θ-Al₂Cu
functional: GGA-PBEsol
resistivity times mean free path, ρλ (along c): 6.757 10⁻¹⁶ Ω m²

NbSe2 in P63/mmc, at 3 GPa
functional: PBE+D3(BJ)
resistivity times mean free path, ρλ (along c): 39.61 10⁻¹⁶ Ω m²

WCoGe₂Si₂ in #123
functional: GGA-PBEsol
resistivity times mean free path, ρλ (along c): 22.06 10⁻¹⁶ Ω m²
shear modulus (Hill average): 102.2 GPa
Young's modulus (Hill average): 259.3 GPa
elastic constant C11: 324.1 GPa
elastic constant C12: 129.4 GPa
elastic constant C13: 105.1 GPa

Cu₂Al₃ in #164
functional: GGA-PBE
resistivity times mean free path, ρλ (along c): 13.18 10⁻¹⁶ Ω m²

BaFe₂P₂ in #139
functional: GGA-PBEsol
resistivity times mean free path, ρλ (along c): 27.57 10⁻¹⁶ Ω m²

beryllium in #194
functional: DFT-LDA
resistivity times mean free path, ρλ (along c): 25.34 10⁻¹⁶ Ω m²

Hf₂VCN₂ in #156
functional: GGA-PBE
resistivity times mean free path, ρλ (along c): 25.53 10⁻¹⁶ Ω m²

HfZr₂N₃ in #164
functional: GGA-PBEsol
resistivity times mean free path, ρλ (along c): 7.958 10⁻¹⁶ Ω m²